1. aluminum nitride (AlN), native N interstitial paired with Al-site Si: HSE06 transition level ε(2+/1+) measured from the VBM 1.31 eV, transition level ε(2+/1+) measured down from the CBM 4.29 eV, transition level ε(1+/0) measured from the VBM 1.74 eV, transition level ε(1+/0) measured down from the CBM 3.86 eV